Simulation summary

[r2SCAN+rVV10] BaIrNiZn(11-20) in R3m, #160, 4.3-Å-thick slab: near-Fermi-level density of states (DOS, window half-width ≈ 0.2 eV) = 0.653 states/eV per atom
[HSE06] Sc10Ge3Te3 in P-62m, #189, bismuth-on-scandium substitution (Bi_Sc) (next to 3 Ge, 10 Sc and 2 Te), 1 of 20 replaced: near-Fermi-level density of states (DOS, window half-width ≈ 0.4 eV) = 0.589 states/eV per atom
[r2SCAN+rVV10] Y2Sc2GaN5 in R3m, Mn substituting for Sc (site 2 of 2), 1 in 6: calculated maximum gap around the Fermi energy = 0.323 eV, calculated energy gap between occupied and unoccupied states = 0.275 eV
[HSE06] Y2LuAlO6 in R-3: calculated maximum gap around the Fermi energy = 5.882 eV, calculated energy gap between occupied and unoccupied states = 5.882 eV
[r²SCAN] thortveitite (scandium pyrosilicate) in C2/m, #12, selenium-on-scandium substitution (Se_Sc), 1 of 8 replaced (remark: doubtful: it includes the strain energy of another functional's geometry): energy of substitution = 10.85 eV
[LDA] Ti4SnTe8 in R-3m, neutral N interstitial, 26-atom cell (remark: doubtful): total spin moment ms of the cell = 0.000 Bohr magnetons, max. atomic spin moment ms = 0.000 Bohr magnetons
[r2SCAN+rVV10] Sr3Co2O4Cl2 in I4/mmm, #139: net spin moment = 0.43 μB per atom
[rVV10] IrNiSe4 in C2/m, #12, sheet, thickness of 2 layers: cleavage energy Ecl = 0.78 J/m^2
[GGA-PBEsol] La3FeAu(010) in C2/m, #12, 3.8-Å-thick slab: work function Φ = 2.39 eV
[GGA-PBEsol] Cr2Ni9Sn in P4/mmm, #123, neutral antisite tin on the nickel sublattice (Sn_Ni) (site 1 of 4), 48-atom supercell: near-Fermi-level density of states (DOS, window half-width ≈ 0.4 eV) = 1.060 states/eV per atom, spin polarization near EF = 48.87 %, total spin moment ms of the cell = 18.39 Bohr magnetons, max. atomic spin moment ms = 1.970 Bohr magnetons
[GGA-PBEsol] Ta2Co3Ru in R-3m, #166 (remark: doubtful: the cell and its end members may not have kept one structure): mixing enthalpy with respect to Fd-3m TaCo2 and Fd-3m TaRu2 = -3.624 meV atom⁻¹
[vdW-DF-cx] YGe2TaO8 in I-4, #82: calculated maximum gap around the Fermi energy = 3.396 eV, calculated energy gap between occupied and unoccupied states = 3.396 eV